DFT results

Compound & Case & Theory & Remark & E$_{vac}$(modified) − E$_{vac}$(unmodified), each relative to the potential deep in the slab [eV] \\
\hline
hydroxylated rutile SnO$_{2}$ (110) surface (4.7 terminal OH/nm², 4.7 bridging OH/nm²) after Br substitution of 9.3 OH/nm² & 1.29 nm² cell & rev-vdW-DF2//r2SCAN+rVV10 & sensitive to the slab's thickness & 0.24 \\
Si(111) surface with every top-layer Si capped by one OH, after 2.6 OH per nm² are exchanged for F & 1.15 nm² cell & RPBE//r2SCAN+rVV10 & r2SCAN+rVV10 missed its lab check on level shifts & 0.58 \\
TiO$_{2}$-terminated tetragonal SrTiO$_{3}$(001), initially clean, with 2.5 HF nm⁻² adsorbed & 1.21 nm² cell & rev-vdW-DF2//r2SCAN+rVV10 & a rebuilt layer, which a real surface needn't reach & 0.55 \\
F/H-terminated GaN(10$\bar{1}$0) (F on every top Ga, H on every top N) with 1.0 HF nm⁻² adsorbed & 0.99 nm² cell & RPBE//r2SCAN+rVV10 & - & 0.07 \\
Ge(100)-(2×1) passivated with one Cl per dimer atom, in which 0.8 Cl/nm² have been swapped for F & 1.28 nm² cell & rev-vdW-DF2//r2SCAN+rVV10 & r2SCAN+rVV10 missed its lab check on level shifts & 0.07 \\
initially bare β-Si3N4(10-10), after replacing 2.3 N per nm² by 3 Cl each & 1.32 nm² cell & RPBE//r2SCAN+rVV10 & a rebuilt layer, which a real surface needn't reach & 0.21 \\
initially clean a-Al$_{2}$O$_{3}$ after O → 2 Br exchange at 2.7 O sites per nm² & 1.11 nm² cell & RPBE//r2SCAN+rVV10 & a rebuilt layer, which a real surface needn't reach; one patch of a glass that a learned potential made & 0.65 \\
diamond(100)-(2×1), with one H on each dimer atom, after replacing 11.9 H per nm² by F & 1.01 nm² cell & HSE06//r2SCAN+rVV10 & r2SCAN+rVV10 missed its lab check on level shifts & 3.49 \\
initially bare MgO(100), after adsorbing 8.5 HCl per nm² & 1.41 nm² cell & HSE06//r2SCAN+rVV10 & a rebuilt layer, which a real surface needn't reach & 2.00 \\